[r2SCAN meta-GGA] CuVO3F in P-1, No. 2: elastic stiffness constant C24 = 9.0 GPa, elastic stiffness constant C25 = 4.2 GPa, elastic stiffness constant C26 = -56.1 GPa, elastic stiffness constant C34 = 45.3 GPa, elastic stiffness constant C35 = 20.6 GPa, elastic stiffness constant C36 = -24.1 GPa
[r2SCAN meta-GGA] CaFe5As3 in P21/m: elastic stiffness constant C11 = 170 GPa, elastic stiffness constant C12 = 89.7 GPa, elastic stiffness constant C13 = 61.6 GPa, elastic stiffness constant C22 = 162 GPa, elastic stiffness constant C23 = 74.2 GPa, elastic stiffness constant C33 = 157 GPa